Formula; Symmetry; System; Functional; Ionization potential [eV]
Zn2SeS; I-42d; (102) surface; DFT-r2SCAN; 6.12
copper titanium oxide (Cu2Ti5O12); P-1; (100) facet; r2SCAN+U+rVV10; 6.45